DFT results

1. titanium vanadium germanide (TiV2Ge2) in P4/mbm: PET-MAD-S 1.6 (machine-learned potential) (remark: without LO-TO splitting) maximum zone-center phonon frequency (no LO-TO splitting) 340 cm-1